Computed values

formula & space group & case & method & result \\
\hline
Ti2TaFe4Ru2Ge3 & I4/mmm, #139 & double counting: fixed, bands: r2scan, kelvin: 600 & r²SCAN+DMFT at 600 K with a fixed double counting, paramagnetic & gap in the paramagnetic DMFT spectral function 0.0 eV; largest long-lived local moment along one axis in paramagnetic DMFT 0.41 Bohr magnetons; largest single-axis instantaneous local moment from dynamical mean-field theory 1.65 Bohr magnetons \\
Cu2HgRuSe4 & P2/m, #10 & - & r²SCAN+rVV10 & mass per unit volume 7.92 g cm⁻³; decomposition energy (negative if stable) 147 meV atom⁻¹; crystal binding energy relative to isolated atoms 3.49 eV atom⁻¹; DOS at the Fermi level 0.23 per eV per atom \\